DFT results

Calculations on gaseous TiO(OH) (name: hydroxooxotitanium) with B2GP-PLYP-D3(BJ)//ωB97X-D3(BJ) (remark: not checked against measurements) yield a VIE of 7.38 eV, an adiabatic ionisation energy of 6.86 eV and an EA_vert of 0.96 eV.

With PBEsol on HSE06 geometries, we obtain for interstitial O in bixbyite In2O3 in Ia-3 (charge +1, spin 1/2, about C1 symmetry, nucleus: In with 6 O at 2.16 to 2.23 Å, 4.69 Å from the atom with the most spin) an e²Qq/h of ¹¹⁵In of 143 MHz and an atomic spin population (Voronoi partitioning) of 0.001 electrons.

Calculations on manganese grain boundary diffusion in fcc copper at the Σ9 (221)[1-10] symmetric tilt GB with DFT (r2SCAN) (remark: this method missed its lab check) yield an E_seg relative to the most stable bulk Cu site (negative = bound) of -0.11 eV.

With LAK on r2SCAN geometries, we obtain for an O atom (bonded to 1 In, 1 Ga and 2 Zn; 2.72 Å from the defect) at an O vacancy holding two H (charge +2; as one H on metal and a hydroxyl; the missing O was bonded to 1 In and 2 Ga; nearest metals Ga at 1.9 Å, Ga at 2.1 Å, In at 2.3 Å, Zn at 2.9 Å and Zn at 3.1 Å) in amorphous form of InGaZnO4 (remark: such values missed their lab check; a learned potential made the glass; includes a lasting rearrangement of the glass) a ¹⁷O C_Q of -2.29 MHz.

With hybrid DFT (HSE06), we obtain for a N_{i} center in alpha-quartz SiO2 in P3_221 (charge -2, spin 1/2, about C1 symmetry, nucleus: N with 2 Si at 1.73 to 1.76 Å, part of the defect and with the most spin) (remark: this charge is never the stable one) a principal component of A(¹⁴N) with the smallest absolute value of -16.1 MHz, a principal component of A(¹⁴N) with the second-largest magnitude of -17.2 MHz, a ¹⁴N HFC tensor principal value of greatest magnitude of 87.5 MHz and a core-polarization correction to the ¹⁴N Fermi-contact hyperfine coupling of -35.0 MHz.

Calculations on the initial uptake of HfCl4 after the inhibitor acetylacetone (enol) (100 Pa; a layer with a one-molecule gap in each cell wherever it stays) on bare Co(0001) versus amorphous SiO2 with 4.1 OH per nm² (precursor at 10 Pa) with transition-state theory on rev-vdW-DF2//r2SCAN+rVV10 (no better than guessing on published processes) (remark: this method missed its lab check on sticking probabilities; first steps on ideal surfaces, not a film's selectivity; one patch of a glass that a learned potential made; the limits are for a further step that takes 1 s or no time; the slab has a lower form; this approach missed its lab check on selectivity; uptake on Co(0001) may be too high) yield a lower limit of log_10[R_uptake(Co(0001))/R_uptake(SiO2)] at 350 °C of -1.5 and a log10(uptake rate on Co(0001) / uptake rate on SiO2) at 350 °C, upper limit of 1.0.

Calculations on an O atom (bonded to 2 In, 1 Ga and 1 Zn; 2.78 Å from the defect) at interstitial H (charge -1; as H on metal; nearest metals In at 1.9 Å, In at 2.1 Å, Ga at 2.2 Å, Zn at 3.0 Å and Zn at 3.1 Å) in amorphous In-Ga-Zn-O (In:Ga:Zn = 5:1:3) with LAK on r2SCAN geometries (remark: such values missed their lab check; a learned potential made the glass; usually not the lowest form at this charge) yield a ¹⁷O C_Q of 2.12 MHz.

With B2GP-PLYP-D3(BJ)//ωB97X-D3(BJ), we obtain for gaseous Fe(C4H6)(CO)⁻ (quartet, anion of: (butadiene)(carbonyl)iron) (remark: the doublet is spin-contaminated, so the true gap may differ much; spin-contaminated) a doublet-state electronic energy with respect to the quartet state of 0.21 eV.

Calculations on the reaction Ge2H6(g) + H* → GeH3* + GeH4(g) (exchange with a surface group; the molecule's Ge atom gives one of its own H atoms to the leaving group, and takes the surface's) at a surface Ge atom on H-covered Ge(001)-2×1 (periodic surface cell, 2.56 nm²) with ωB97M-V//r2SCAN+rVV10 with a CCSD(T) cluster correction (remark: not checked against measurements) yield a pre-reaction adsorption energy, negative when bound of -0.51 eV, a net reaction energy including product desorption, from separated reactants to separated products of -0.33 eV, a ΔE_rxn from the separated reactants to the adsorbed products, prior to desorption of -0.62 eV and a desorption energy of the volatile product of 0.30 eV.

With r2SCAN+rVV10, we obtain for wurtzite Al0.67Sc0.33N co-doped with Ti on 8.33% of cation sites and C on 8.33% of anion sites (relaxed lattice parameters and positions (zero stress), one Al28Sc16Ti4C4N44 SQS, no configurational averaging) (remark: this method missed its lab check) a k_t² of 24.8 %.

With transition-state theory on PBEsol with r2SCAN+rVV10's prefactor, we obtain for an isolated Cu adatom on Au(111) (remark: the same calculation in r2SCAN+rVV10 missed its lab check on barriers; only a scale, as the barrier is under 3 kT) an adatom hop rate per path along the easy diffusion direction at 400 °C of 2.5e+11 s⁻¹.

Calculations on polar orthorhombic (Pca21) ZrO2 with Al on 12.5% of the cation sites and F on 6.25% of the anion sites (zero stress, single Zr28Al4O60F4 SQS, lowest-energy unconstrained switching path found, 32 f.u. reversed) with r2SCAN+rVV10 (remark: not checked against measurements; the polar phase is strongly distorted; a more distorted form of the stress-free polar phase is lower) yield a ferroelectric switching barrier of 30.0 meV per formula unit.

Calculations on single Mn atom on unsupported 1H-phase MoSe2 monolayer with a Mo vacancy and three of the Se atoms bonded to it also missing, cut from the upper face with rev-vdW-DF2 on r2SCAN+rVV10 geometries (remark: the same calculation in r2SCAN+rVV10 missed its lab check) yield an E_sheet + E_free atom − E_sheet+atom at the most stable site of 4.16 eV and a most favorable site energy, adatom on the perfect sheet as reference of -3.54 eV.

Calculations on Mo(CO)6 adsorbed on a full inhibitor layer of ethanethiol (bound by EtSH → C2H5S* + ½ H2; 5.9 per nm²) on bare Mo(110) surface (simulation cell cross-section 1.54 nm²) with transition-state theory on r2SCAN+rVV10 (remark: not checked against measurements; with estimated vibrations) yield a log10 of the first-order rate constant for molecular desorption in s⁻¹ at 150 °C of 12.3.

Calculations on indium interstitial in amorphous SiO2 (q = +2, EF = Eg/2 above the VBM, average of the lowest-energy sites of all cells) with DD-PBE0 on r2SCAN geometries (remark: not checked against measurements; a learned potential made the glass) yield a formation energy with μ_In set to the energy of an isolated In atom of 0.32 eV.

With ωB97X-D3(BJ), we obtain for gaseous HfCp2H⁻ (triplet, anion of: bis(cyclopentadienyl)hydridohafnium) (remark: a ground state's spin is unsure; more diffuse functions might bind the anion more) a zero-point energy of 4.664 eV.